First-principles data

Crystal  Symmetry  System  Theory  Remark  Result
clean TiN(100)  -  C atom (bonded to 2 H, C and Si) of intact adsorbed Si(nPr)(OMe)3, adsorbed at a surface density of 0.56 × 10¹⁴ per cm²  PBEsol ΔSCF on r2SCAN+rVV10 geometries  not checked against measurements; the hole is probably overscreened in this small cell  core-level C 1s binding-energy shift (relative to C bonded to 2 H, C and Si in gaseous Si(nPr)(OMe)3, after adding the adsorbate-free surface's work function) -1.65 eV
alpha-Al2O3  R-3c  interstitial P, charge -1, no free-carrier scattering, 1e20 defects/cm³, averaged over directions  HSE06 (partly with r2SCAN force constants) + T-matrix and Boltzmann transport  the same calculation in r2SCAN missed its lab check on dopants that give free carriers; the defect's scattering is probably a little low  LTC at room temperature with a 20 nm boundary MFP 9.21 W/mK; LTC at room temperature with a 100 nm boundary MFP 13.3 W/mK; LTC at room temperature with a 1000 nm boundary MFP 18.9 W/mK
A2 (bcc) Mo as an ideal crystal  -  uniaxial tensile strain perpendicular to (332) at 0 K, no Poisson contraction or shear, minimal cell precluding slip, positive in tension  RPBE  -  normal stress at 18% elongation 35.0 GPa; normal stress at 21% elongation 37.1 GPa; normal stress at 24% elongation 38.7 GPa; normal stress at 27% elongation 39.9 GPa; normal stress at 30% elongation 40.6 GPa; normal stress at 33% elongation 40.8 GPa
nitrogen-containing SiO2 on the ±(0001) surfaces of 4H-SiC  -  N atom (bonded to 4 Si at 1.80 to 1.92 Å; 4.2 Å from the defect's centre; 1.0 Å into the amorphous SiO2 from the interface at the Si face (0001) of 4H-SiC) at an O vacancy (charge +2; 3.9 Å into the amorphous SiO2 from the interface at the Si face (0001) of 4H-SiC) in a stack  PBEsol ΔSCF on HSE06 geometries  atoms' shifts narrowly missed their lab check; one small model of the interface  final-state (screening) contribution to the N 1s binding energy shift relative to the same atom in the defect-free structure -0.19 eV
oxidation of SiH3-H at the Si-H bond by aqueous H2O2 in the presence of NH3  -  3 extra explicit H2O, preassociated etchant at 1 mol/L, multistep oxidation  LC-ωPBE-D3(BJ)/SMD//B3LYP-D4  this method missed its lab check  largest free energy barrier at 25 °C measured from the reactants or any preceding minimum 130.5 kJ/mol; log10(k_Eyring/s⁻¹) per bond at 25 °C with 1 mol/L pre-associated etchant -10.1
hexagonal lanthanum oxide  #164  (Zr_La–O_i) defect complex, charge +2, spin 1/2, about C1 symmetry, nucleus: O with 4 La at 2.37 to 2.40 Å, 2.76 Å from the atom with the most spin  DD-PBE0 on HSE06 geometries  -  ¹⁷O hyperfine coupling (Axx + Ayy + Azz)/3 -5.59 MHz; anisotropic part b of the ¹⁷O hyperfine interaction (A∥ = a_iso + 2b) -6.23 MHz; ¹⁷O quadrupolar coupling constant CQ -0.42 MHz; net unpaired spin inside the atomic Voronoi polyhedron 0.035 electrons
amorphous In-Zn oxide (In:Zn = 1:3)  -  In atom (bonded to 6 O; 2.50 Å from the defect) at interstitial H (charge +1; as a hydroxyl; nearest metals Zn at 2.3 Å, In at 2.5 Å, In at 2.5 Å, In at 2.7 Å and In at 2.8 Å)  LAK on r2SCAN geometries  such values missed their lab check, which had only other elements; a learned potential made the glass  ¹¹⁵In C_Q 151 MHz
amorphous Si3N4 with NH2 and NH surface densities of 4.3 and 4.3 nm⁻², respectively  -  C atom (in a molecule with no bond to the surface; bonded to 3 H and C) of intact adsorbed EtOH, adsorbed at a surface density of 0.86 × 10¹⁴ per cm²  PBEsol ΔSCF on r2SCAN+rVV10 geometries  not checked against measurements; one small patch, and a learned potential made the glass; the surface is metastable, as it has a lower form  C 1s BE shift relative to the free EtOH molecule (C bonded to 3 H and C) -1.52 eV